First-principles data

Compound, Symmetry, Theory, Real dielectric function ε1(633 nm), ε2 at 633 nm
La6BiAs2Se3, "C2/m, #12", r2SCAN+rVV10, 7.0, 3.0
Ca4MgIn, "C2/m, #12", DFT-r2SCAN, -8.5, 5.1
Ba2Ag3ZnSn4, "P-4m2, #115", DFT-r2SCAN, 1.0, 9.5
La2RhAgZn, "P21/m, #11", DFT-r2SCAN, -2.9, 16